Q: What does PBE give for HfZrNbN3 [P21/m]?
A: The energy of formation is -1.52 eV per atom.

Q: What does PBE+D3(BJ) give for a (010) slab of InAl₂P₃ (film thickness ~12 Å, {110}-oriented with respect to the parent cubic axes, Sb in place of the outermost P)?
A: The ionization potential is 4.44 eV.

Q: What does PBE give for a (10-10)-oriented surface of C14 SrMg₂ [P6₃/mmc] (11.2 Å thin film)?
A: The surface energy is 0.55 J/m².

Task: estimate the PBE result for the neutral V(Al) defect in monoclinic Zr₅Al₂C₃ [C2/m] (30-atom host supercell).
Answer: density of states within about 0.4 eV of the Fermi level 0.415 states/eV per atom

Task: estimate the PBE result for the H(O) defect (next to 6 Mg) in tetragonal LiMg₆MnO₈ [P4/mmm] (1 out of 16) (remark: doubtful: it includes the strain energy of another functional's geometry).
Answer: substitution energy 5.05 eV

Q: What does PBEsol give for a (010)-oriented surface of monoclinic Ge₂SiN₄ [P2₁/m] (6.1 Å thin film) (remark: doubtful: it includes the strain energy of another functional's geometry)?
A: The surface energy is 2.24 J/m².

Task: estimate the PBE+D3(BJ) result for the Pb(In) defect in trigonal InGa₃Se₄ [P3m1] (1 out of 4) (remark: doubtful: the moment doesn't fit the electron count, so bands are partly filled on this k-mesh).
Answer: net spin moment of the cell 0.667 μB and largest spin moment on one atom 0.104 μB

Task: estimate the r²SCAN result for TiNbGe4 [Amm2] (remark: doubtful: it includes the strain energy of another functional's geometry).
Answer: energy of formation -0.29 eV per atom

Task: estimate the LAK result for the neutral V(P) defect (site 3 of 3) in monoclinic B₆P₅N [Cm] (36-atom host supercell).
Answer: calculated widest gap near the Fermi level 0.676 eV and calculated gap between filled and empty levels 0.000 eV

Task: estimate the MACE-MPA-0 (machine-learned potential) result for trigonal CoPtNi [P3m1].
Answer: elastic constant C44 87.90 GPa

Task: estimate the PBEsol result for a (010)-oriented surface of orthorhombic PtNiSi₂ [Pmc2₁] (17.4 Å thin film).
Answer: mean distance to the nearest neighbour 2.316 Å, distance between the film's outermost nuclei 16.03 Å and shortest distance between two atoms 2.263 Å

Task: estimate the PET-MAD-S 1.6+D3(BJ) (machine-learned potential) result for PbTiCl6 [R3].
Answer: bulk modulus 14 GPa

Task: estimate the vdW-DF-cx result for a (100) slab of WO₂ (≈10 Å thick, O → S substitution at the outermost O sites).
Answer: work function 4.64 eV

Task: estimate the LDA result for trigonal In₂GaPAs₂ [P3m1].
Answer: calculated gap between filled and empty levels 0.000 eV

Task: estimate the PBEsol result for cubic Ag₃Pd [Pm-3m].
Answer: density of states within about 0.4 eV of the Fermi level 0.283 states/eV per atom

Task: estimate the PBE result for tetragonal rutile SnO₂.
Answer: lattice constant a 4.828 Å, lattice constant c 3.238 Å, density 6.632 g/cm³, mean distance to the nearest neighbour 2.089 Å and shortest distance between two atoms 2.089 Å
As measured, SnO2 (P42/mnm) has a = 4.761, c = 3.201 Å (tetragonal, polycrystal, minority phase in sintered SnTe pellet, powder XRD Rietveld) and a density of 6.95 g/cm³ (cassiterite, single crystal).

Task: estimate the rVV10 result for a nanosheet of α-GeSe [Pnma] (2-layer stack).
Answer: mean electron mass 0.18 electron masses

Q: What does WC give for a (11-20)-oriented surface of hexagonal InGa₃C₃ [P-6m2] (6.9 Å thin film)?
A: The density of states within about 0.2 eV of the Fermi level is 0.267 states/eV per atom.

Task: estimate the PBE result for a (110) slab of MgSiN₂ (thickness ≈ 10 Å, indices referred to the ordered cell, Be substituted for the outermost Mg).
Answer: ionization potential 6.27 eV

Task: estimate the LDA result for a (010)-oriented surface of monoclinic Ga₂Al₃P₂As₃ [Cm] (7.9 Å thin film).
Answer: calculated band gap 1.12 eV

Task: estimate the r²SCAN result for trigonal Pt₄SSe₆Te [P3m1].
Answer: density of states within about 0.4 eV of the Fermi level 0.238 states/eV per atom

Task: estimate the HSE06+D3(BJ) result for the (110) surface of zinc-blende HgSe [F-43m] (6.6 Å film).
Answer: electron affinity 4.48 eV

Q: What does PET-OMat-S (machine-learned potential) give for a neutral H interstitial in Cd4S3Se [P3m1] (32-atom cell, from the pure elements)?
A: The defect formation energy is 1.11 eV.

Q: What does r²SCAN give for the W(Nb) defect in rhombohedral TaNbC₂ [R-3m] (1 out of 7)?
A: The lattice constant a is 3.159 Å, the lattice constant c is 15.47 Å, the mean distance from the doped site to its 6 nearest neighbours is 2.231 Å and the change in volume per atom is -0.549 %.